| Crystal | Symmetry | Case | Theory | Remark | Result | measured |
|---|---|---|---|---|---|---|
| GaAlAs2 | P3m1 | - | PET-MAD-S 1.6 (machine-learned potential) | - | elastic stiffness coefficient c44 32.46 GPa | - |
| GaInAsSb | P3m1 | - | LDA | - | atomic volume 27.6 Å³/atom | - |
| LiCH3O3 | Pna21 | -1.5% biaxial strain in the (001) plane, other dimensions held | HSE06@PBE | - | computed VBM–CBM gap 7.21 eV | - |
| cubic BaZrO3 | Pm-3m | - | LDA | - | computed VBM–CBM gap 3.18 eV | band gap 5.3 eV (cubic perovskite) |
| Na2TaNbO6 | R-3 | - | PBE | doubtful | orientationally averaged effective hole mass (harmonic average) 3.493 m₀ | - |
| CeIr2Ga2 | I4/mmm | - | LDA | - | magnetization M 0.08 μB per atom | - |
| RbScH4 | I-4m2 | - | PBE | - | atomic volume 16.5 Å³/atom | - |
| Cd4HgS2Te3 | Cm | - | PBE | - | shortest Hg–neighbor distance in the first coordination shell 2.671 Å; longest Hg–neighbour distance in the first coordination sphere 2.863 Å | - |
| KLaZr2O6 | P4/mmm | - | SevenNet-0+D3(BJ) (machine-learned potential) | - | formation energy -3.24 eV atom⁻¹ | - |
| HfSe2 | - | sheet | SevenNet-0 (machine-learned potential) | - | average in-plane Young's modulus of the sheet 48.12 N/m | - |
| ordered InP0.5Sb0.5 | P-4m2 | - | PET-MAD-S 1.6 (machine-learned potential) | without LO-TO splitting | top zone-centre optical mode 295 1/cm | - |
| WVS2Se2 | P3m1 | (0001) plane strained biaxially by +2% | PBE+D3(BJ) | - | cell length a 3.279 Å; lattice parameter c 12.10 Å; mass density 6.735 g cm⁻³; mean distance to the closest neighbouring atom 2.433 Å; shortest Se–neighbor distance in the first coordination shell 2.502 Å; longest Se–neighbour distance in the first coordination sphere 2.545 Å | - |
| ordered W0.25Mo0.75S2 | Imm2 | - | optB88-vdW | - | computed VBM–CBM gap 0.92 eV | - |
| FeCoB2 | P21/m | (001) plane strained biaxially by +1.6%, remaining dimensions unchanged | PET-OMat-S (machine-learned potential) | - | elastic strain energy 7.945 meV per atom; average in-plane stress (tensile positive) 9.823 GPa | - |
| Ba2RuTaO6 | P4/mmm | - | r2SCAN | doubtful: it includes the strain energy of another functional's geometry | formation energy -2.75 eV atom⁻¹ | - |
| In2AlP2As | Imm2 | -3% strain applied along the [010] axis | PBE | - | orientationally averaged effective hole mass (harmonic average) 0.193 m₀; elastic strain energy 6.890 meV per atom; axial stress under uniaxial loading (tensile positive) -2.914 GPa | - |